DFT results

At the one-shot HSE06 on r2SCAN+rVV10 orbitals and geometries level, an isolated slab with 2 metal-atom layers built from bulk P42/nmc Hf0.5Zr0.5O2 in the (110) orientation (orientation given in the axes of a 3.6 × 3.6 × 5.2 Å cell, Hf planes alternating with Zr planes, 2 H2O per surface, in-plane cell area 26 Å²) (remark: not checked against measurements) shows a total energy referenced to the bulk monoclinic (P21/c) crystal and isolated H2O molecules at T = 0 K of 28.6 meV per cation and a bulk energy of the parent phase with respect to monoclinic P21/c bulk of 125.9 meV per cation.

At the r2SCAN+rVV10 level, a freestanding (-111)-oriented monoclinic ZrO2 (P21/c) thin film with a thickness of 5 cation layers (5 H2O(ads) per side per cell, cell area 44 Å²) (remark: not checked against measurements) shows a total energy referenced to the bulk monoclinic (P21/c) crystal and isolated H2O molecules at T = 0 K of -193.1 meV per cation.

At the LDA on r2SCAN+rVV10 geometries level, a free-standing (010) slab of polar orthorhombic (Pca21) HfO2 with 4 cation layers (polar along c, each face carrying 2 H2O per 26 Å² surface cell) (remark: not checked against measurements) shows a total energy referenced to the bulk monoclinic (P21/c) crystal and isolated H2O molecules at T = 0 K of -156.0 meV per cation and a bulk energy of the parent phase with respect to monoclinic P21/c bulk of 48.6 meV per cation.